DFT results

SevenNet-0 (machine-learned potential) run on rhombohedral AlTi2NbN4 (R3m, rhombohedral) finished: Voigt–Reuss–Hill shear modulus = 124.4 GPa, Hill Young's modulus EH = 324.7 GPa, elastic stiffness coefficient c11 = 437.1 GPa, elastic stiffness coefficient c12 = 204.9 GPa, elastic stiffness coefficient c13 = 201.6 GPa, elastic stiffness coefficient c33 = 410.2 GPa
PET-MAD-S 1.6 (machine-learned potential) run on triclinic Cu2CdGeSe2Te2 (P1, triclinic), ordered, space group P1, 50% unlike pairs finished: Voigt–Reuss–Hill shear modulus = 16.25 GPa, Hill Young's modulus EH = 44.13 GPa, highest phonon frequency at q = 0 for the cell used in the calculation = 234.6 cm-1, relative energy vs. C2 ordering = 66.04 meV per atom, Hill-averaged Poisson ratio = 0.357, polycrystalline longitudinal elastic wave velocity vl = 3.564 km s⁻¹
MACE-MPA-0 (machine-learned potential) run on AgCuAlInSe4 (I-4) finished: Voigt–Reuss–Hill shear modulus = 15.90 GPa, Hill Young's modulus EH = 43.17 GPa, elastic stiffness coefficient c11 = 61.60 GPa, elastic stiffness coefficient c12 = 45.94 GPa, elastic stiffness coefficient c13 = 43.69 GPa, elastic stiffness coefficient c33 = 66.20 GPa
SevenNet-l3i5 (machine-learned potential) run on monoclinic Cu2ZnZrSe3Te (Cm, monoclinic) finished: Voigt–Reuss–Hill shear modulus = 14.54 GPa, Hill Young's modulus EH = 39.33 GPa, Hill-averaged Poisson ratio = 0.352, polycrystalline longitudinal elastic wave velocity vl = 3.346 km s⁻¹, transverse sound velocity vt of the polycrystalline aggregate = 1.599 km s⁻¹, Debye temperature (elastic) = 186.5 K
MACE-MPA-0 (machine-learned potential) run on tetragonal Sr2Cu2CdO2Se2 (I4/mmm, tetragonal), in the Sr2Cu2ZnO2Se2 lattice finished: Voigt–Reuss–Hill shear modulus = 15.55 GPa, Hill Young's modulus EH = 44.07 GPa, elastic stiffness coefficient c11 = 205.5 GPa, elastic stiffness coefficient c12 = 76.53 GPa, elastic stiffness coefficient c13 = 49.02 GPa, elastic stiffness coefficient c33 = 97.31 GPa
SevenNet-0 (machine-learned potential) run on monoclinic Cd8S6TeSe (Pm, monoclinic) finished: Voigt–Reuss–Hill shear modulus = 12.29 GPa, Hill Young's modulus EH = 33.87 GPa, Hill-averaged Poisson ratio = 0.378, polycrystalline longitudinal elastic wave velocity vl = 3.588 km s⁻¹, transverse sound velocity vt of the polycrystalline aggregate = 1.592 km s⁻¹, Debye temperature (elastic) = 176.6 K
GGA-PBEsol run on cubic LiTiRhSn (F-43m, cubic) finished: Voigt–Reuss–Hill shear modulus = 67.57 GPa, Hill Young's modulus EH = 174.9 GPa, elastic stiffness coefficient c11 = 198.4 GPa, elastic stiffness coefficient c12 = 113.3 GPa, elastic stiffness coefficient c44 = 92.11 GPa
PET-OMat-S (machine-learned potential) run on tetragonal ZrRh4Au4 (I4/mmm, tetragonal) finished: Voigt–Reuss–Hill shear modulus = 69.75 GPa, Hill Young's modulus EH = 185.6 GPa, elastic stiffness coefficient c11 = 274.0 GPa, elastic stiffness coefficient c12 = 124.4 GPa, elastic stiffness coefficient c13 = 153.1 GPa, elastic stiffness coefficient c33 = 236.5 GPa
GGA-PBEsol run on rhombohedral CsRhS2 (R3m, rhombohedral) finished: Voigt–Reuss–Hill shear modulus = 37.20 GPa, Hill Young's modulus EH = 95.11 GPa, elastic stiffness coefficient c11 = 138.2 GPa, elastic stiffness coefficient c12 = 52.07 GPa, elastic stiffness coefficient c13 = 40.29 GPa
GGA-PBEsol run on double perovskite Ba2CdWO6 finished: Voigt–Reuss–Hill shear modulus = 56.95 GPa, Hill Young's modulus EH = 149.6 GPa, elastic stiffness coefficient c11 = 218.9 GPa, elastic stiffness coefficient c12 = 90.82 GPa, elastic stiffness coefficient c44 = 52.65 GPa
SevenNet-l3i5 (machine-learned potential) run on MnNi2Co (I4/mmm) finished: Voigt–Reuss–Hill shear modulus = 72.34 GPa, Hill Young's modulus EH = 191.4 GPa, elastic stiffness coefficient c11 = 229.2 GPa, elastic stiffness coefficient c12 = 135.1 GPa, elastic stiffness coefficient c13 = 168.0 GPa, elastic stiffness coefficient c33 = 229.8 GPa
SevenNet-0 (machine-learned potential) run on orthorhombic Ti6Fe5Al (Immm, orthorhombic) finished: Voigt–Reuss–Hill shear modulus = 28.11 GPa, Hill Young's modulus EH = 80.18 GPa, Hill-averaged Poisson ratio = 0.426, polycrystalline longitudinal elastic wave velocity vl = 5.962 km s⁻¹, transverse sound velocity vt of the polycrystalline aggregate = 2.141 km s⁻¹, Debye temperature (elastic) = 304.9 K
PET-OMat-S (machine-learned potential) run on tetragonal CeIrAl4Ga2 (P4/mmm, tetragonal) finished: Voigt–Reuss–Hill shear modulus = 52.72 GPa, Hill Young's modulus EH = 132.1 GPa, elastic stiffness coefficient c11 = 158.8 GPa, elastic stiffness coefficient c12 = 50.40 GPa, elastic stiffness coefficient c13 = 60.25 GPa, elastic stiffness coefficient c33 = 140.7 GPa
MACE-MPA-0 (machine-learned potential) run on La2Fe2Al2C (C2/m) (remark: doubtful: it relaxed to a cell whose proportions differ from the given one's by over 8%) finished: Voigt–Reuss–Hill shear modulus = 25.81 GPa, Hill Young's modulus EH = 68.88 GPa, Hill-averaged Poisson ratio = 0.334, polycrystalline longitudinal elastic wave velocity vl = 4.215 km s⁻¹, transverse sound velocity vt of the polycrystalline aggregate = 2.102 km s⁻¹, Debye temperature (elastic) = 265.5 K
PET-OMat-S (machine-learned potential) run on orthorhombic LaMn2SiN (Cmcm, orthorhombic) finished: Voigt–Reuss–Hill shear modulus = 69.46 GPa, Hill Young's modulus EH = 180.7 GPa, Hill-averaged Poisson ratio = 0.300, polycrystalline longitudinal elastic wave velocity vl = 6.091 km s⁻¹, transverse sound velocity vt of the polycrystalline aggregate = 3.253 km s⁻¹, Debye temperature (elastic) = 441.4 K
MACE-MPA-0 (machine-learned potential) run on trigonal Ni2AuIn2 (P3m1, trigonal) finished: Voigt–Reuss–Hill shear modulus = 38.07 GPa, Hill Young's modulus EH = 101.5 GPa, elastic stiffness coefficient c11 = 148.0 GPa, elastic stiffness coefficient c12 = 90.91 GPa, elastic stiffness coefficient c13 = 58.84 GPa, elastic stiffness coefficient c33 = 205.1 GPa